Computed values

Formula; System; Functional; Remark; Result
Nb_6 cluster on the clean TiN(100) surface; lowest-energy geometry found, no chemical reaction with the support; RPBE; "the same calculation in r2SCAN+rVV10 missed its lab check; a larger cell may hold a lower, longer shape; the program warned about an electronic state"; "energy gain per atom on clustering of isolated adatoms (positive if clustering is favorable) 2.15 eV; energy cost of splitting off one atom as an isolated adatom 3.06 eV; ΔE per atom relative to bulk metal 1.40 eV; per-atom atomization energy of the supported cluster, to free atoms and the bare surface 4.99 eV; energy cost of dividing into two surface-bound clusters with 4 and 2 atoms 2.08 eV; energy cost of dividing into two surface-bound clusters with 3 and 3 atoms 3.83 eV"
Co3 cluster on Ta(110); lowest-energy geometry found, no chemical reaction with the support; RPBE; the same calculation in r2SCAN+rVV10 missed its lab check; "energy gain per atom on clustering of isolated adatoms (positive if clustering is favorable) -0.08 eV; energy cost of splitting off one atom as an isolated adatom -0.14 eV; ΔE per atom relative to bulk metal 0.06 eV; per-atom atomization energy of the supported cluster, to free atoms and the bare surface 4.29 eV"